cristobalite-type BPO4 in I-4
functional: G₀W₀@r2SCAN
theoretical difference between the direct and fundamental G0W0 band gaps without excitonic effects: 0.35 eV

trigonal ZrLi2N2 in No. 164
functional: G₀W₀@r2SCAN
theoretical difference between the direct and fundamental G0W0 band gaps without excitonic effects: 0.74 eV

orthorhombic TeO2 in No. 19
functional: G₀W₀@r2SCAN
theoretical difference between the direct and fundamental G0W0 band gaps without excitonic effects: 0.12 eV

CdAlSbS in R3m
functional: G₀W₀@r2SCAN
theoretical difference between the direct and fundamental G0W0 band gaps without excitonic effects: 0.00 eV

GaNaSi2O6 clinopyroxene
functional: G₀W₀@r2SCAN
theoretical difference between the direct and fundamental G0W0 band gaps without excitonic effects: 0.08 eV